Computed values

Ir(111) with no preadsorbed species, band of the symmetric Ir-O stretch of O bonded to three Ir (one mode per cell) at the reacting site after the step OH* → O* + H* (earlier: OH is adsorbed alone), simulation cell of 1.0 nm² by r2SCAN+rVV10 (remark: the product may have lower forms) => mean length of the bonds involved in the stretch 2.042 Å, Cartesian interatomic force constant along the bond 8.2 eV/Å²
α-cristobalite SiO2(101) with 4.9 single silanols per nm², band of the symmetric C-H stretch of CH3 bonded to Mo (one mode per cell) at the reacting site after the step O-MoCl4* + AlMe3 → O-MoMeCl3* + AlMe2Cl (earlier: MoCl5 binds at O-H and loses Cl as HCl), 1.6 nm² cell by PBEsol (remark: the product may have lower forms) => mean length of the bonds involved in the stretch 1.108 Å
germanium (100)-(2×1) surface with one SH group and one hydrogen atom per dimer and the groups lined up on one side of the row, band of the symmetric C-H stretch of CH3 bonded to Si (3 modes per cell) at the reacting site after the step S-H* + SiMe3(NMe2) → S-SiMe3* + HNMe2, simulation cell of 1.3 nm² by PBEsol (remark: the product may have lower forms) => mean length of the bonds involved in the stretch 1.104 Å
Mo(110) with no preadsorbed species, band of the C-H stretch of CH3 bonded to Al and Mo (the lower in wavenumber of 2 such; one mode per cell) at the reacting site after the step AlHMe2 → AlMe2* + H*, simulation cell of 1.1 nm² by PBEsol (remark: the product may have lower forms) => mean length of the bonds involved in the stretch 1.140 Å
β-Si3N4(0001) with 6.0 NH2 and 6.0 NH per nm², band of the free N-H stretch of hydrogen-bonded NH2 bonded to Hf and Si (the lower in wavenumber of 2 such; one mode per cell) at the reacting site before the step N-H* + N-Hf(NH2)3* → (N)2Hf(NH2)2* + NH3 (earlier: HfCl4 binds at N-H and loses Cl as HCl, then NH3 replaces the grafted group's Cl with NH2, releasing HCl (three times)), 1.5 nm² cell by rev-vdW-DF2 => mean length of the bonds involved in the stretch 1.028 Å
ZrO<sub>2</sub>(-111) (monoclinic, hydroxylated, 4.5 bridging OH/nm²), band of the Hf-Cl stretch of Cl bonded to Hf (one mode per cell) at the reacting site before the step O-H* + O-HfCl3* → (O)2HfCl2* + HCl (earlier: HfCl4 binds at O-H and loses Cl as HCl), simulation cell of 1.3 nm² by rev-vdW-DF2 => mean length of the bonds involved in the stretch 2.390 Å
Ru(0001) with no preadsorbed species, band of the symmetric Ru-Al stretch of Al bonded to C, O and three Ru (mixed with the skeletal bend at Al bonded to C, O and three Ru; motion of the slab's own bonds; one mode per cell) at the reacting site after the step AlMe2(OiPr) → AlMe(OiPr)* + Me*, simulation cell of 1.0 nm² by r2SCAN+rVV10 (remark: the product may have lower forms) => mean length of the bonds involved in the stretch 2.575 Å, Cartesian interatomic force constant along the bond 3.1 eV/Å², portion of the band attributable to the stated motion 27 %
Cu(111) with no preadsorbed species, band of the antisymmetric Ru-C stretch of CH bonded to two C and Ru (2 modes per cell) at the reacting site after the step RuCp2 → Ru(C5H5)* + C5H5*, simulation cell of 0.9 nm² by rev-vdW-DF2 (remark: the product may have lower forms) => mean length of the bonds involved in the stretch 2.168 Å
amorphous InGaZnO<sub>4</sub> surface with 6.9 OH groups per nm², band of the O-H stretch of OH bonded to Al and In (one mode per cell) at the reacting site after the step O-H* + O-AlCl2* → (O)2AlCl* + HCl (earlier: AlCl3 monomer binds at O-H and loses Cl as HCl), simulation cell of 1.2 nm² by PBEsol (remark: one small patch, and a learned potential made the glass; other bonds also changed, which the equation doesn't show; the product may have lower forms) => mean length of the bonds involved in the stretch 0.972 Å
Si(100)-(2×1)-H phase with all dimers doubly occupied as H–Si–Si–H, band of the C-C stretch of CH3 bonded to C (mixed with the N-C stretch of CH2 bonded to C and N; the 3rd highest in wavenumber of 3 such; 2 modes per cell) at the reacting site after the step Si-H* + Hf(NEtMe)4 → Si-Hf(NEtMe)3* + HNEtMe, simulation cell of 1.2 nm² by r2SCAN+rVV10 (remark: the product may have lower forms) => mean length of the bonds involved in the stretch 1.526 Å, Cartesian interatomic force constant along the bond 17.4 eV/Å², portion of the band attributable to the stated motion 33 %
hydroxylated monoclinic HfO2(-111), with 2.3 terminal OH and 2.3 bridging OH per nm², band of the Hf-O stretch of OH bonded to two Hf (mixed with the antisymmetric W-F stretch of F bonded to Hf and W; antisymmetric Hf-O stretch of O bonded to three Hf and W; the lower in wavenumber of 2 such; one mode per cell) at the reacting site after the step O-H* + WF6 → O-WF5* + HF, 1.3 nm² cell by PBEsol (remark: other bonds also changed, which the equation doesn't show; the product may have lower forms) => mean length of the bonds involved in the stretch 2.139 Å